{"compound": "NbRh2Hg", "space_group": "I4/mmm", "system": "-1% biaxial strain in the (001) plane", "method": "PBEsol", "remark": "without LO-TO splitting", "top zone-centre optical mode [cm⁻¹]": 197}
{"compound": "WMnIrRh", "space_group": "I-4m2, tetragonal", "method": "PET-OMat-S (machine-learned potential)", "remark": "not the ground state", "softest optical mode frequency at q = 0 (negative if unstable) [cm⁻¹]": 123.8}
{"compound": "MoTiSi3C5", "space_group": "P3m1, trigonal", "method": "LAK", "electronic density of states near the Fermi level (within about 0.2 eV) [states/eV per atom]": 0.290}
{"compound": "Pb2HgO2I2", "space_group": "C2/m, monoclinic", "method": "r2SCAN+rVV10", "average volume per atom [A^3/atom]": 25.6}
{"compound": "cinnabar mercury(II) telluride", "system": "+2% biaxial strain in the (11-20) plane, other dimensions held", "method": "HSE06", "⟨dNN⟩ [Å]": 2.687, "shortest bond length from Hg to its first coordination sphere [Å]": 2.687, "longest Hg bond length in the first coordination shell [Å]": 2.689}
{"compound": "Cs2ScO6Cl", "space_group": "Fm-3m, cubic", "method": "LDA", "softest optical mode frequency at q = 0 (negative if unstable) [cm⁻¹]": -484.2}
{"compound": "La4N2S3", "space_group": "C2/c, monoclinic", "method": "PBEsol", "average volume per atom [A^3/atom]": 22.8}
{"compound": "YPd6Al", "space_group": "P4/mmm", "method": "r2SCAN", "electronic density of states near the Fermi level (within about 0.2 eV) [states/eV per atom]": 0.642}
{"compound": "TiMo2Si2C5", "space_group": "R3m, rhombohedral", "system": "+2% biaxial strain in the (0001) plane", "method": "PBEsol", "average volume per atom [A^3/atom]": 11.9}
{"compound": "TiMo2SiC4", "space_group": "P3m1, trigonal", "method": "LDA", "electronic density of states near the Fermi level (within about 0.2 eV) [states/eV per atom]": 0.259}
{"compound": "RbK2YI6", "space_group": "R-3, rhombohedral", "method": "PBEsol", "theoretical band-gap energy [eV]": 3.45}
{"compound": "Rb2CsTcO4", "space_group": "I-4, tetragonal", "method": "HSE06", "remark": "doubtful", "hole effective mass (harmonic mean over directions) [mₑ]": 8.577}
{"compound": "Hf2TiMnAl3", "space_group": "P6mm, hexagonal", "system": "+2% uniaxial strain along [11-20]", "method": "PBEsol", "average volume per atom [A^3/atom]": 16.5}
{"compound": "MnAuNi", "space_group": "I4mm, tetragonal", "method": "RPA@PBEsol", "remark": "not the ground state; doubtful: it includes the strain energy of another functional's geometry", "formation energy from the elements [eV/atom]": -0.12}
{"compound": "V3Ni2", "space_group": "I4/mmm", "system": "+1% uniaxial strain along [001]", "method": "vdW-DF3-opt1", "average volume per atom [A^3/atom]": 11.8}
{"compound": "MgZnHfTiN4", "space_group": "P2/m, monoclinic", "method": "PBEsol", "remark": "doubtful", "orientationally averaged electronic relative permittivity εr,∞": 10.92, "long-wavelength index of refraction (isotropic average)": 3.304}